Computed values

Formula & Case & Functional & Remark & Result \\
\hline
clean (111) surface of copper & trichloro(cyclopentadienyl)hafnium adsorbed on a full inhibitor layer of butanethiol (bound by BuSH → C4H9S* + ½ H2; 6.1 per nm²), less one molecule per cell,, supercell area of 1.48 nm² & r²SCAN+rVV10 & - & shortest Cl–H distance between the molecule and an inhibitor (Cl in the molecule, H in the inhibitor) 2.88 Å; height of the precursor Hf atom above the topmost heavy atom of the undisturbed layer 1.9 Å; adsorbate net charge from Bader analysis 0.01 e \\
bare TiN(100) & MoCl5 adsorbed on a full inhibitor layer of pivalic acid (bound by tBuCOOH → C5H9O2* + ½ H2; 3.9 per nm²), 1.78 nm² cell & r²SCAN+rVV10 & the adsorbed precursor is ionized, so this holds only at about one per cell; the reference layer relaxed to a lower form & shortest Cl–H distance between the molecule and an inhibitor (Cl in the molecule, H in the inhibitor) 2.73 Å; height of the precursor Mo atom above the topmost heavy atom of the undisturbed layer 3.2 Å; adsorbate net charge from Bader analysis -0.72 e \\
clean (110) surface of molybdenum & MoOCl4 adsorbed on a full inhibitor layer of butanal (bound by butanal → C4H7O* + ½ H2; 5.9 per nm²), supercell area of 1.54 nm² & r²SCAN+rVV10 & the adsorbed precursor is ionized, so this holds only at about one per cell & shortest Cl–H distance between the molecule and an inhibitor (Cl in the molecule, H in the inhibitor) 2.67 Å; height of the precursor Mo atom above the topmost heavy atom of the undisturbed layer 1.4 Å; adsorbate net charge from Bader analysis -0.86 e \\
clean (0001) surface of ruthenium & MoCl5 adsorbed on a full inhibitor layer of butanal (bound by butanal → C4H7O* + ½ H2; 3.8 per nm²), supercell area of 1.57 nm² & r²SCAN+rVV10 & it binds more strongly between the inhibitors; the adsorbed precursor is ionized, so this holds only at about one per cell & shortest Cl–H distance between the molecule and an inhibitor (Cl in the molecule, H in the inhibitor) 2.59 Å; height of the precursor Mo atom above the topmost heavy atom of the undisturbed layer 2.0 Å; adsorbate net charge from Bader analysis -0.69 e \\